First-principles data

[DFT (r2SCAN)] triclinic Tm2Cu(SO4)2(TeO3)2 [P-1] (remark: 4f levels left out): energy above hull = 0.0 meV/atom, density = 5.75 g/cm³, net moment without 4f moments = 0.00 μB per formula unit, formation energy with spin-orbit coupling = -1.993 eV/atom
[hybrid DFT (HSE06)] BiZn2SbO6 [R3]: electronic permittivity = 4.31, refractive index = 2.08, birefringence = 0.019, reflectance below the gap = 0.122, electronic polarisability = 16.5 Å³ per formula unit
[HSE06 + SOC] trigonal disodium hexahydroxoplatinate [P-3], electron carriers: Seebeck coefficient at 900 K (doping 1e+18 per cm³) = -784 μV/K, Seebeck coefficient at 900 K (doping 1e+19 per cm³) = -586 μV/K, Seebeck coefficient at 900 K (doping 1e+20 per cm³) = -388 μV/K, Seebeck coefficient at 900 K (doping 1e+21 per cm³) = -196 μV/K
[r²SCAN + SOC] orthorhombic Ag2GeSiTe4 [Fmm2], electron carriers (remark: The undoped crystal's own electrons and holes change the coefficient by 10 μV/K or more up to 10¹⁸ per cm³ at 300 K, up to 10¹⁹ at 600 K and up to 10¹⁹ at 900 K, and the second set's often at heavier doping and lower temperature too. Those values hang on the gap, and on giving electrons and holes the same relaxation time. r2SCAN usually makes a gap too narrow. HSE06 gives these bands a gap of 0.41 eV): highest power factor over relaxation time (300 K) = 16 ×10¹⁰ W/(m K² s), highest power factor over relaxation time (600 K) = 49 ×10¹⁰ W/(m K² s), highest power factor over relaxation time (900 K) = 81 ×10¹⁰ W/(m K² s)
[DFT (r2SCAN)] LaZnSn [P63/mmc]: thermal expansion at 300 K (a) = 8.9 ppm/K, thermal expansion at 300 K (b) = 8.9 ppm/K, thermal expansion at 300 K (c) = 18.9 ppm/K
[DFT (r2SCAN)] monoclinic KBPO4F [Cc] (remark: signs depend on the cell's orientation): piezoelectric strain coefficient (d31) = -0.6 pC/N, piezoelectric strain coefficient (d32) = 0.4 pC/N, piezoelectric strain coefficient (d33) = -3.0 pC/N, piezoelectric strain coefficient (d35) = -1.4 pC/N
[DFT (r2SCAN)] triclinic Gd3AuO6 [P-1], T/K = 600: lattice thermal conductivity = 3.2 W/(m K), isotopically pure lattice thermal conductivity = 3.2 W/(m K), lattice thermal conductivity in 100 nm grains = 2.2 W/(m K), lattice thermal diffusivity = 1.2 mm²/s, isochoric heat capacity = 2.78 MJ/(m³ K), heat capacity weighted anharmonic linewidth percent of frequency = 7.3
[DFT (r2SCAN)] 27R-carborundum [R3m], T/K = 600: lattice thermal conductivity (a) = 140 W/(m K), lattice thermal conductivity (b) = 140 W/(m K), lattice thermal conductivity (c) = 110 W/(m K)
[r²SCAN + SOC] tetragonal CuHg2GaS4 [I-4], electron carriers (remark: The undoped crystal's own electrons and holes change the coefficient by 10 μV/K or more up to 10¹⁸ per cm³ at 600 K and up to 10¹⁹ at 900 K, and the second set's often at heavier doping and lower temperature too. Those values hang on the gap, and on giving electrons and holes the same relaxation time. r2SCAN usually makes a gap too narrow. HSE06 gives these bands a gap of 0.97 eV): Seebeck coefficient at 300 K (doping 1e+18 per cm³) = -139 μV/K, Seebeck coefficient at 300 K (doping 1e+19 per cm³) = -54 μV/K
[r²SCAN + SOC] monoclinic CuGaOS [P21/c] (remark: The undoped crystal's own electrons and holes change the coefficient by 10 μV/K or more up to 10¹⁹ per cm³ at 600 K and up to 10²⁰ at 900 K, and the second set's often at heavier doping and lower temperature too. Those values, of which some even have their sign reversed, hang on the gap, and on giving electrons and holes the same relaxation time. r2SCAN usually makes a gap too narrow. HSE06 gives these bands a gap of 1.33 eV): undoped Seebeck coefficient (300 K) = -550 μV/K, undoped Seebeck coefficient (600 K) = -260 μV/K, undoped Seebeck coefficient (900 K) = -175 μV/K
[r²SCAN+U] YCrTeO6 [P-31c] (remark: without LO-TO splitting): top optical phonon = 743 cm⁻¹
[HSE06 + SOC] monoclinic potassium trivanadate [P21/m], electron carriers: Seebeck coefficient at 600 K (doping 1e+18 per cm³) = -706 μV/K, Seebeck coefficient at 600 K (doping 1e+19 per cm³) = -507 μV/K, Seebeck coefficient at 600 K (doping 1e+20 per cm³) = -309 μV/K, Seebeck coefficient at 600 K (doping 1e+21 per cm³) = -113 μV/K
[DFT (r2SCAN)] monoclinic MgHgSe2 [Cm]: powder d = 36.4 pm/V, largest d with pump and harmonic polarised alike = 50.7 pm/V, Miller ratio = 0.201 pm/V
[r²SCAN+rVV10] rhombohedral Zr3TiS8 [R-3m]: isochoric specific heat at 298 K = 0.466 J/(g K)
[DFT (r2SCAN)] monoclinic Na2BaSi2O6 [P21], T/K = 300: lattice thermal conductivity (a) = 0.96 W/(m K), lattice thermal conductivity (b) = 2.2 W/(m K), lattice thermal conductivity (c) = 1.3 W/(m K)
[r²SCAN+U] Na2V(SO4)F3 [P-1]: volume = 12.4 Å³ per atom
[r²SCAN+rVV10] hexagonal W3MoTe2Se6 [P-6m2], T/K = 600: median speed (heat carriers along the worst direction) = 1.3 km/s, median lifetime (heat carriers along the worst direction) = 84 ps
[DFT (r2SCAN)] monoclinic MgZn3O4 [Cm]: spontaneous polarisation = 82.8 μC/cm², switching barrier upper bound = 145 meV/atom, polar well depth upper bound = 48.8 meV/atom, ideal switching field upper bound = 93.7 MV/cm, non-polar reference's energy above the crystal = 48.8 meV/atom
[r²SCAN+U+rVV10] monoclinic SnMoO2 [P2/c], T/K = 300 (remark: metallic, and in good metals electrons carry most of the heat; the lattice part leaves out scattering by electrons, so may be too high): lattice thermal conductivity within one 100 nm grain (a) = 3.4 W/(m K), lattice thermal conductivity within one 100 nm grain (b) = 6.2 W/(m K), lattice thermal conductivity within one 100 nm grain (c) = 6.6 W/(m K)
[DFT (r2SCAN)] trigonal CaPdSeO6 [P312]: electron Frohlich coupling = 3.23, electron polaron binding = 199 meV, electron polaron mass = 6.3 m_e, hole Frohlich coupling = 3.60, hole polaron binding = 228 meV, hole polaron mass = 11 m_e
[DFT (r2SCAN)] trigonal YScTeO6 [P-31c]: mean longitudinal polar phonon = 69 meV
[r²SCAN+rVV10] monoclinic Ba2Cd2Sb3 [C2/m], T/K = 300: lattice thermal conductivity (a) = 1.1 W/(m K), lattice thermal conductivity (b) = 1.6 W/(m K), lattice thermal conductivity (c) = 1.3 W/(m K)
[r²SCAN+rVV10] tetragonal Sr5TeSe4 [I4/m]: mean phonon frequency (Sr) = 114 cm-1, mean phonon frequency (Te) = 102 cm-1, mean phonon frequency (Se) = 118 cm-1
[DFT (r2SCAN)] monoclinic lanthanum ammonium sulfate [P21/m] (remark: has imaginary modes; without LO-TO splitting): top optical phonon = 3466 cm⁻¹